DFT results

Q: What does r²SCAN molecular dynamics give for the recoil ejection of MgF from the surface of MgO(100) with each replaced O exchanged for 2 F, 11.4 per nm², starting from the bare surface (collective kick of the MgF unit (shared ligands in) along the surface normal, outward, 4 Mg–F and 1 F–Mg bonds to the surface, Mg at −0.45 Å relative to the highest atom, 1.41 nm² cell, 0 K, one 13.8 eV trajectory)?
A: The magnetization integrated over the atomic spheres of the MgF at 6.96 fs is 0.00 Bohr magnetons, the magnetization integrated over the atomic spheres of the MgF at 14.26 fs is 0.00 Bohr magnetons, the magnetization integrated over the atomic spheres of the MgF at 20.67 fs is 0.00 Bohr magnetons, the magnetization integrated over the atomic spheres of the MgF at 28.68 fs is 0.00 Bohr magnetons, the magnetization integrated over the atomic spheres of the MgF at 38.25 fs is 0.00 Bohr magnetons and the magnetization integrated over the atomic spheres of the MgF at 49.17 fs is 0.00 Bohr magnetons.